(100)-oriented Ca$_{3}$Zn surface in Pnma, orthorhombic, 11.8 Å slab; LDA (remark: doubtful: it includes the strain energy of another functional's geometry); E$_{surf}$: 0.90 J m⁻²
CaAu3Zn3 in P63/m, (0001) surface, 6.3 Å film; PBEsol; E$_{surf}$: 0.97 J m⁻²
PdNi2Sn4 in C2/m, (001) surface, 10.1 Å film; PBEsol; E$_{surf}$: 1.12 J m⁻²
(100)-oriented Ca$_{3}$Hf$_{2}$N$_{6}$Ta surface in C2/m, monoclinic, 13.9 Å slab; PBEsol; E$_{surf}$: 1.15 J m⁻²
ScPdSi in Pnma, (001) surface, 14.9 Å film; SevenNet-l3i5 (machine-learned potential); E$_{surf}$: 1.59 J m⁻²
Mn in P63/mmc, (0001) surface, 4.0 Å film; MEAM (force field); E$_{surf}$: 1.32 J m⁻²
(11$\bar{2}$0)-oriented AsC$_{2}$Hf$_{4}$Te surface in P$\bar{6}$m2, hexagonal, 6.9 Å slab; SevenNet-l3i5 (machine-learned potential); E$_{surf}$: 1.33 J m⁻²
(110)-oriented FeHf$_{2}$In surface in P4/mmm, tetragonal, 8.6 Å slab; mBEEF (remark: doubtful: it includes the strain energy of another functional's geometry); E$_{surf}$: 1.52 J m⁻²
(11$\bar{2}$0)-oriented H$_{2}$HfTe surface in R3m, rhombohedral, 8.9 Å slab; PBEsol; E$_{surf}$: 0.82 J m⁻²
(100)-oriented platinum monoboride surface in I4/mmm, tetragonal, 5.7 Å slab; PBEsol; E$_{surf}$: 2.20 J m⁻²
RuCoCu2 in P4/mmm, (110) surface, 8.8 Å film; r2SCAN (remark: doubtful); E$_{surf}$: 2.04 J m⁻²
(010)-oriented NiPdSn surface in P2$_{1}$/m, monoclinic, 9.4 Å slab; SG4 (remark: doubtful: it includes the strain energy of another functional's geometry); E$_{surf}$: 1.62 J m⁻²
(110)-oriented Au$_{3}$GaMg$_{4}$ surface in P4/mmm, tetragonal, 4.6 Å slab; PBEsol; E$_{surf}$: 0.88 J m⁻²
(100)-oriented Ag$_{3}$Ca$_{2}$In$_{2}$ surface in C2/m, monoclinic, 15.3 Å slab; r2SCAN; E$_{surf}$: 0.71 J m⁻²
(11$\bar{2}$0)-oriented calcium metagermanate surface in R$\bar{3}$, rhombohedral, 10.3 Å slab; PBEsol; E$_{surf}$: 0.82 J m⁻²
La4YIn5 in P4/mmm, (101) surface, 11.2 Å film; HSE06 (remark: doubtful: it includes the strain energy of another functional's geometry); E$_{surf}$: 1.12 J m⁻²
(110)-oriented CaF$_{4}$Mg surface in C2/c, monoclinic, 9.6 Å slab; GAM (remark: doubtful: it includes the strain energy of another functional's geometry); E$_{surf}$: 0.63 J m⁻²
Zr4Zn3Al in P4/mmm, (110) surface, 8.6 Å film; r2SCAN; E$_{surf}$: 1.71 J m⁻²
CaNiSb2 in P4/nmm, (100) surface, 10.8 Å film; mBEEF (remark: doubtful: it includes the strain energy of another functional's geometry); E$_{surf}$: 0.78 J m⁻²
(100)-oriented CoGe$_{2}$Hf$_{2}$ surface in P4/mbm, tetragonal, 6.2 Å slab; r2SCAN; E$_{surf}$: 1.79 J m⁻²
(001)-oriented barium metatitanate surface in P2$_{1}$/m, monoclinic, 18.9 Å slab; vdW-DF2 (remark: doubtful: it includes the strain energy of another functional's geometry); E$_{surf}$: 0.43 J m⁻²
(100)-oriented NbPd surface in C2/m, monoclinic, 4.5 Å slab; PBEsol; E$_{surf}$: 1.96 J m⁻²
(11$\bar{2}$0)-oriented O$_{6}$RuTeTl surface in P312, trigonal, 5.3 Å slab; HSE06 (remark: doubtful: it includes the strain energy of another functional's geometry); E$_{surf}$: 0.57 J m⁻²
Gadox (gadolinium oxysulphide), (10$\bar{1}$1) slab, 11.8 Å slab; HSE06 (remark: doubtful: it includes the strain energy of another functional's geometry); E$_{surf}$: 1.69 J m⁻²
NbPtGe in Pnma, (010) surface, 9.8 Å film; r2SCAN; E$_{surf}$: 2.01 J m⁻²
(101)-oriented CuNiZr$_{4}$ surface in P4/mcc, tetragonal, 4.0 Å slab; HISS+SOC (remark: doubtful: it includes the strain energy of another functional's geometry); E$_{surf}$: 1.82 J m⁻²
(100)-oriented Co$_{5}$MnZn$_{2}$ surface in I4/mmm, tetragonal, 4.0 Å slab; PBEsol; E$_{surf}$: 2.05 J m⁻²
(100)-oriented La$_{3}$N$_{3}$Pd$_{2}$Si$_{2}$ surface in I4/mmm, tetragonal, 7.7 Å slab; vdW-DF3-opt2 (remark: doubtful: it includes the strain energy of another functional's geometry); E$_{surf}$: 1.35 J m⁻²
Cs4ZnAs2 in R-3m, (11-20) surface, 6.2 Å film; PBEsol; E$_{surf}$: 0.17 J m⁻²
dhcp FeH in P63/mmc, (11-20) surface, 6.5 Å film; r2SCAN; E$_{surf}$: 1.66 J m⁻²
Hf2NiC in Cmcm, (110) surface, 6.5 Å film; HISS (remark: doubtful: it includes the strain energy of another functional's geometry); E$_{surf}$: 2.82 J m⁻²
(100)-oriented Si$_{3}$TaTi$_{2}$ surface in P2/m, monoclinic, 8.4 Å slab; HSE06 (remark: doubtful: it includes the strain energy of another functional's geometry); E$_{surf}$: 1.98 J m⁻²